Simulation summary

Formula	Symmetry	Case	Functional	Result
orthorhombic K2CuPbN6O12	Fmmm	neutral N monovacancy, 44-atom cell	hybrid DFT (HSE06)	D(E) averaged from about 0.4 eV below to about 0.4 eV above E_F 0.001 states/eV per atom; total magnetic moment per cell 3 μ_B; highest spin magnetic moment among all atomic sites 0.679 μ_B
monoclinic Au3Sn2Sb2	C2/m	Ag-for-Au substitution (7-fold site), 1 in 12	hybrid DFT (HSE06)	D(E) averaged from about 0.4 eV below to about 0.4 eV above E_F 0.357 states/eV per atom
tetragonal Pd2NiZn	P4/mmm	neutral Ni monovacancy, 32-atom cell	DFT (r2SCAN)	D(E) averaged from about 0.4 eV below to about 0.4 eV above E_F 0.638 states/eV per atom; DOS spin polarization near E_F -61.70 %; total magnetic moment per cell 6.34 μ_B; highest spin magnetic moment among all atomic sites 0.934 μ_B
trigonal TaNb2MoC2	P3m1	Sn-for-Ta substitution, 1 in 4	DFT (r2SCAN)	D(E) averaged from about 0.4 eV below to about 0.4 eV above E_F 0.352 states/eV per atom
trigonal SrHfB2C2	P-3m1	neutral Sr monovacancy, 24-atom cell	LAK	D(E) averaged from about 0.4 eV below to about 0.4 eV above E_F 0.220 states/eV per atom
hexagonal NbW4MoC6	P-6m2	neutral W monovacancy (site 2 of 2), 48-atom cell	DFT (r2SCAN)	D(E) averaged from about 0.4 eV below to about 0.4 eV above E_F 0.265 states/eV per atom
monoclinic Sc4Sb2AsTe	P2/m	-	DFT (r2SCAN)	D(E) averaged from about 0.4 eV below to about 0.4 eV above E_F 0.339 states/eV per atom
Cs2NbCl4I2	I4/mmm	neutral Nb vacancy, 36-atom cell	hybrid DFT (HSE06)	D(E) averaged from about 0.4 eV below to about 0.4 eV above E_F 0.464 states/eV per atom